At the HSE06 hybrid DFT level, Ni incorporated on the Au sublattice in Sr₄AuZn₃ (Pmm2) (1 out of 4) shows a D(E) averaged from about 0.4 eV below to about 0.4 eV above EF of 0.647 states/eV per atom.

According to optB88-vdW, a neutral vacancy on the Ti sublattice (site 2 of 2) in WTi₂IrO₈ (Cmm2) (24-atom simulation cell) has a D(E) averaged from about 0.4 eV below to about 0.4 eV above EF of 0.380 states/eV per atom.

According to HISS, Ga incorporated on the Si sublattice (next to 2 Ge and 8 W) in ordered W₅Ge₀.₅Si₂.₅ (C2) (1 out of 10) has a D(E) averaged from about 0.4 eV below to about 0.4 eV above EF of 0.388 states/eV per atom.

At the SOGGA level, Ta₄NbC₄ (I4/m) shows a D(E) averaged from about 0.4 eV below to about 0.4 eV above EF of 0.364 states/eV per atom.

At the r2SCAN meta-GGA level, a neutral vacancy on the Ge sublattice (next to 4 Ni, 1 Pd and 4 Rh) in RhPdNi₂Ge₂ (P4mm) (24-atom simulation cell) shows a D(E) averaged from about 0.4 eV below to about 0.4 eV above EF of 0.694 states/eV per atom.

According to DFT (PBEsol), ordered CdS₀.₅Se₀.₅ (Pmmn) has a D(E) averaged from about 0.4 eV below to about 0.4 eV above EF of 0.272 states/eV per atom.

According to DFT (PBEsol), a neutral Al antisite on the Ga site in YPt₄GaAl₂ (R-3m) (32-atom simulation cell) has a D(E) averaged from about 0.4 eV below to about 0.4 eV above EF of 0.261 states/eV per atom.

According to DFT (PBEsol), a neutral Mg antisite on the Pt site (next to 2 Mg and 10 Pt) in MgPt₃ (Cmmm) (32-atom simulation cell) has a D(E) averaged from about 0.4 eV below to about 0.4 eV above EF of 0.613 states/eV per atom.

At the rev-vdW-DF2 level, Ti₃Se₄STe (Cm) shows a D(E) averaged from about 0.4 eV below to about 0.4 eV above EF of 0.413 states/eV per atom and an E_mix (ref. Ti₃S₅Te and Ti₃Se₅Te, both P31m) of -1.965 meV/atom.

According to HSE06 hybrid DFT, Ni substituting for Co in CaCoGa4 (P21/m) (1 in 4) has a D(E) averaged from about 0.4 eV below to about 0.4 eV above EF of 0.337 states/eV per atom.

At the HSE06 hybrid DFT level, a neutral vacancy on the Ru sublattice in SrRuO₃ (R-3c) (30-atom simulation cell) shows a D(E) averaged from about 0.4 eV below to about 0.4 eV above EF of 0.067 states/eV per atom, a spin polarisation of the electronic states near the Fermi level of -90.14 %, a M_tot per cell of 14 μ_B and a maximum local spin moment of 1.664 μ_B.

At the r2SCAN meta-GGA level, NiTi (I4/mmm) shows a D(E) averaged from about 0.4 eV below to about 0.4 eV above EF of 1.040 states/eV per atom, a spin polarisation of the electronic states near the Fermi level of 5.89 % and a maximum local spin moment of 0.953 μ_B.

According to r2SCAN meta-GGA, Hf₉TaNb₂O₃ (P-3m1) has a D(E) averaged from about 0.4 eV below to about 0.4 eV above EF of 0.557 states/eV per atom.

At the DFT-LDA level, a neutral Ta antisite on the Hf site in a sheet of HfZrTaSe₆ (36-atom simulation cell) shows a D(E) averaged from about 0.4 eV below to about 0.4 eV above EF of 0.355 states/eV per atom.

According to optB88-vdW, Pd substituting for Rh in MgZrRh (Pnma) (1 in 8) has a D(E) averaged from about 0.4 eV below to about 0.4 eV above EF of 0.610 states/eV per atom.

According to AM05, Ni₃N (P6₃22) has a D(E) averaged from about 0.4 eV below to about 0.4 eV above EF of 0.722 states/eV per atom.

According to optB88-vdW, Re incorporated on the Mo sublattice (site 2 of 2) in WTiMo₂S₈ (Pmm2) (1 out of 4) has a D(E) averaged from about 0.4 eV below to about 0.4 eV above EF of 0.245 states/eV per atom.

According to rVV10, Bi incorporated on the As sublattice (next to 3 Pd and 6 Zr) in ZrPdAs (P31m) (1 out of 9) (remark: doubtful: the average over energy may be far from the value at the Fermi level itself, and can even change the other way) has a D(E) averaged from about 0.4 eV below to about 0.4 eV above EF of 0.604 states/eV per atom.

At the r2SCAN meta-GGA level, ZrCuAl₂ (C2/m) shows a D(E) averaged from about 0.4 eV below to about 0.4 eV above EF of 0.293 states/eV per atom.

According to DFT (PBEsol), Zr₂Ru₂Ir₃Rh (Fmmm) has a D(E) averaged from about 0.4 eV below to about 0.4 eV above EF of 0.965 states/eV per atom and an E_mix (ref. ZrRuIr₂ and ZrRuRh₂, both P4/mmm) of 0.065 meV/atom.

At the DFT (PBEsol) level, Si substituting for In in CsCl-type RhIn (Pm-3m) (12.5% Si) shows a D(E) averaged from about 0.4 eV below to about 0.4 eV above EF of 0.578 states/eV per atom.

According to DFT (PBEsol), a neutral Co antisite on the Mo site in MoIr₂Co (I4/mmm) (32-atom simulation cell) has a D(E) averaged from about 0.4 eV below to about 0.4 eV above EF of 1.013 states/eV per atom, a spin polarisation of the electronic states near the Fermi level of -14.04 %, a M_tot per cell of 10.63 μ_B and a maximum local spin moment of 1.275 μ_B.

According to DFT (PBEsol), Gd substituting for Ru in B2 RuAl (Pm-3m) (12.5% Gd) has a D(E) averaged from about 0.4 eV below to about 0.4 eV above EF of 0.520 states/eV per atom, a spin polarisation of the electronic states near the Fermi level of 0.97 %, a M_tot per cell of 7.299 μ_B and a maximum local spin moment of 6.994 μ_B.

According to HSE06 hybrid DFT, Mn incorporated on the Si sublattice (next to 6 Co and 3 Ti) in TiCoSi (P-62m) (1 out of 9) has a D(E) averaged from about 0.4 eV below to about 0.4 eV above EF of 0.371 states/eV per atom, a spin polarisation of the electronic states near the Fermi level of 3.31 %, a M_tot per cell of 11.34 μ_B and a maximum local spin moment of 3.389 μ_B.

At the DFT-LDA level, orthorhombic PdSi shows a D(E) averaged from about 0.4 eV below to about 0.4 eV above EF of 0.282 states/eV per atom.

According to optB88-vdW, Ta incorporated on the Nb sublattice in a sheet of HfNb₂Se₆ (1 out of 6) (remark: doubtful: the cells may differ in a second way, such as a distortion that only some of them made, so their differences needn't come from the stated change) has a D(E) averaged from about 0.4 eV below to about 0.4 eV above EF of 0.348 states/eV per atom.

According to LDA+SOC, a neutral vacancy on the Sn sublattice in U₂Ir₂Sn (P4/mbm) (30-atom simulation cell) has a D(E) averaged from about 0.4 eV below to about 0.4 eV above EF of 2.019 states/eV per atom, a M_tot per cell of 3.648 μ_B, a maximum local spin moment of 0.333 μ_B and a largest single-atom μ_orb (magnitude) of 0.654 μ_B.

At the r2SCAN meta-GGA level, Ti5AlSb2 (I4/mcm) shows a D(E) averaged from about 0.4 eV below to about 0.4 eV above EF of 0.841 states/eV per atom.

According to DFT (PBEsol), Ti₅VAlC₃ (R3m) (remark: doubtful: the cell's symmetry or starting geometry may have kept it from a lower structure) has a D(E) averaged from about 0.4 eV below to about 0.4 eV above EF of 0.619 states/eV per atom, a spin polarisation of the electronic states near the Fermi level of 5.41 % and a maximum local spin moment of 0.379 μ_B.

According to optB86b-vdW, Al incorporated on the Fe sublattice in Fe₂Si₃ (P-3m1) (1 out of 18) has a D(E) averaged from about 0.4 eV below to about 0.4 eV above EF of 0.531 states/eV per atom.

At the vdW-DF2 level, a neutral vacancy on the Ti sublattice (site 1 of 3) in TiCu₂Al (P4mm) (48-atom simulation cell) shows a D(E) averaged from about 0.4 eV below to about 0.4 eV above EF of 0.446 states/eV per atom.

According to HSE06 hybrid DFT, a neutral vacancy on the W sublattice in W₄Cr₅ (I4/mmm) (27-atom simulation cell) has a D(E) averaged from about 0.4 eV below to about 0.4 eV above EF of 0.488 states/eV per atom.